{"compound": "bare TiO₂ anatase (101) surface", "system": "surface Ti atom (bonded to 5 O, and to S of the adsorbate; 0.8 Å below the adsorbate-free surface's top heavy atom) beside intact adsorbed BuSH, surface coverage 0.86 nm⁻²", "method": "r2SCAN+rVV10", "d_min(Ti–O) [angstrom]": 1.84, "longest Ti–O bond length [angstrom]": 2.03, "Ti–S bond length to the adsorbate [angstrom]": 2.71}